Simulation summary

Cu2MgSnS4 in P-42m; HSE06; cell volume per atom: 20.9 Å³/atom